First-principles data

Task: estimate the LDA result for Pb substituting for Mg in BaMg2Ge2 (space group I4/mmm) (1 in 10).
Answer: mean density of states in a window of roughly ±0.4 eV centred on EF 0.410 states/eV per atom

Q: What does LDA give for a neutral phosphorus monovacancy (V(P)) (site 2 of 3) in In₆Al₂N₅P₃ (space group Cm, No. 8) (32 atoms/cell)?
A: The mean density of states in a window of roughly ±0.4 eV centred on EF is 0.115 states/eV per atom.

Q: What does optB88-vdW give for indium replacing vanadium (In(V)) in Ba₂VS₄ (space group P2₁/m, No. 11) (1/4 substitution)?
A: The mean density of states in a window of roughly ±0.4 eV centred on EF is 0.323 states/eV per atom, the spin polarization P close to the Fermi level is 73.00 %, the total spin moment per cell is 1.983 Bohr magnetons and the maximum atom-resolved spin moment is 0.847 Bohr magnetons.

Task: estimate the PBEsol result for MnAgAl₂ (space group P4/mmm, No. 123).
Answer: mean density of states in a window of roughly ±0.4 eV centred on EF 0.507 states/eV per atom, spin polarization P close to the Fermi level -32.07 % and maximum atom-resolved spin moment 1.952 Bohr magnetons

Task: estimate the PBEsol result for a neutral platinum antisite on the zirconium site (Pt(Zr)) in ZrPtGa₂ (space group Pnma, No. 62) (32 atoms/cell).
Answer: mean density of states in a window of roughly ±0.4 eV centred on EF 0.354 states/eV per atom

Q: What does HSE06 give for Ti2NbCo (space group Cmmm)?
A: The mean density of states in a window of roughly ±0.4 eV centred on EF is 0.763 states/eV per atom.

Task: estimate the r2SCAN result for aluminum replacing silicon (Al(Si)) in Pt₂Co₂SiGe (space group P4mm, No. 99) (1/4 substitution).
Answer: mean density of states in a window of roughly ±0.4 eV centred on EF 0.509 states/eV per atom, spin polarization P close to the Fermi level -58.03 %, total spin moment per cell 7.765 Bohr magnetons and maximum atom-resolved spin moment 1.472 Bohr magnetons

Q: What does r2SCAN give for Sr₈ZnAg (space group Cmmm, No. 65)?
A: The mean density of states in a window of roughly ±0.4 eV centred on EF is 1.049 states/eV per atom, the isotropic shear modulus μ (Hill approximation) is 9.63 GPa, the Hill-averaged Young's modulus is 24.08 GPa, the mixing enthalpy with respect to I4/mmm Sr₄Zn and I4/mmm Sr₄Ag is 5.349 meV per atom, the Poisson's ratio (Hill) is 0.250 and the polycrystalline longitudinal sound velocity is 2.985 km s⁻¹.

Q: What does r²SCAN+rVV10 give for TiNi₆Ga (space group P4/mmm, No. 123)?
A: The mean density of states in a window of roughly ±0.4 eV centred on EF is 0.740 states/eV per atom.

Q: What does r2SCAN give for V₂Pd₃ (space group I4/mmm, No. 139)?
A: The mean density of states in a window of roughly ±0.4 eV centred on EF is 0.932 states/eV per atom.

Task: estimate the r²SCAN+SOC result for Ga substituting for Zn (site 1 of 2) in La4Zn3Si5 (space group P-6m2) (1 in 9).
Answer: mean density of states in a window of roughly ±0.4 eV centred on EF 0.408 states/eV per atom

Task: estimate the PBEsol result for cobalt replacing nickel (Co(Ni)) (site 1 of 2) in Ni₃Al₂ (space group Fdd2, No. 43) (1/18 substitution).
Answer: mean density of states in a window of roughly ±0.4 eV centred on EF 0.692 states/eV per atom

Task: estimate the LDA result for La2Co3CuAs4 (space group P-4m2).
Answer: mean density of states in a window of roughly ±0.4 eV centred on EF 0.662 states/eV per atom, spin polarization P close to the Fermi level -20.50 % and maximum atom-resolved spin moment 0.698 Bohr magnetons

Task: estimate the HSE06 result for cadmium replacing gallium (Cd(Ga)) in La₂GaTe (space group Cmcm, No. 63) (1/8 substitution).
Answer: mean density of states in a window of roughly ±0.4 eV centred on EF 0.587 states/eV per atom

Task: estimate the AM05 result for Pd2Au2Cu (space group C2/m) (remark: doubtful: the average over energy may be far from the value at the Fermi level itself, and can even change the other way).
Answer: mean density of states in a window of roughly ±0.4 eV centred on EF 0.540 states/eV per atom

Task: estimate the BLYP result for silver replacing titanium (Ag(Ti)) in TiNb₂C₂ (space group C2/c, No. 15) (1/6 substitution).
Answer: mean density of states in a window of roughly ±0.4 eV centred on EF 0.486 states/eV per atom